* titanium tantalum gold carbide TiTaAuC (R3m): DFT-HSE06 near-Fermi-level density of states (DOS, window half-width ≈ 0.2 eV) 0.210 states/eV per atom, Fermi velocity averaged over the Fermi surface 4.319 10⁵ m/s
* Ru<sub>2</sub>CaGeAs (I4mm), +0.5% biaxial strain in the (100) plane: rVV10 near-Fermi-level density of states (DOS, window half-width ≈ 0.2 eV) 0.583 states/eV per atom, strain energy 0.496 meV per atom, average of the two in-plane principal stresses (tension taken as positive) 0.834 GPa
* VP4 (C2/c), -0.8% biaxial strain in the (100) plane: MS1 near-Fermi-level density of states (DOS, window half-width ≈ 0.2 eV) 0.451 states/eV per atom
* 1T-TaS<sub>2</sub>, +2.4% biaxial strain in the (0001) plane: LDA (VWN)+SOC near-Fermi-level density of states (DOS, window half-width ≈ 0.2 eV) 0.623 states/eV per atom, Fermi velocity averaged over the Fermi surface 4.501 10⁵ m/s
* Nb4CSb2P (P-3m1): DFT-PBEsol near-Fermi-level density of states (DOS, window half-width ≈ 0.2 eV) 0.544 states/eV per atom, Hill shear modulus 75.31 GPa, E<sub>Hill</sub> 195.7 GPa, elastic modulus C<sub>11</sub> 234.7 GPa, elastic modulus C<sub>12</sub> 105.7 GPa, elastic modulus C<sub>13</sub> 136.0 GPa
* CoGeSi (P2<sub>1</sub>/m): DFT-PBEsol near-Fermi-level density of states (DOS, window half-width ≈ 0.2 eV) 0.304 states/eV per atom, Hill shear modulus 76.17 GPa, E<sub>Hill</sub> 195.9 GPa, free-carrier plasma energy averaged over all directions 3.816 eV, mean ρ<sub>0</sub> × λ over crystal directions 17.65 10⁻¹⁶ Ω m², polycrystalline Poisson's ratio ν (Hill average) 0.286
* intermetallic Ru<sub>3</sub>Al<sub>5</sub> (P2/m): r2SCAN+SOC near-Fermi-level density of states (DOS, window half-width ≈ 0.2 eV) 0.453 states/eV per atom
* intermetallic MoPd<sub>3</sub> (R-3m), +4.5% shear strain between [1-100] and [11-20]: r2SCAN+rVV10 near-Fermi-level density of states (DOS, window half-width ≈ 0.2 eV) 0.939 states/eV per atom, Fermi velocity averaged over the Fermi surface 4.235 10⁵ m/s, strain energy 4.081 meV per atom, shear stress 1.918 GPa
* intermetallic Mo<sub>2</sub>Cu (I4/mmm), on the lattice of Mo2Al: WC near-Fermi-level density of states (DOS, window half-width ≈ 0.2 eV) 1.046 states/eV per atom, Fermi velocity averaged over the Fermi surface 3.028 10⁵ m/s
* gold indium palladium antimonide Au<sub>2</sub>InPd<sub>2</sub>Sb (P-4m2): r2SCAN+SOC near-Fermi-level density of states (DOS, window half-width ≈ 0.2 eV) 0.516 states/eV per atom
* GaGeSbSe4 (R3m): r2SCAN+rVV10 near-Fermi-level density of states (DOS, window half-width ≈ 0.2 eV) 0.144 states/eV per atom
* intermetallic ScCdGaAl (Pmmm), on the lattice of ScZnGaAl: AM05 near-Fermi-level density of states (DOS, window half-width ≈ 0.2 eV) 0.299 states/eV per atom, Fermi velocity averaged over the Fermi surface 7.610 10⁵ m/s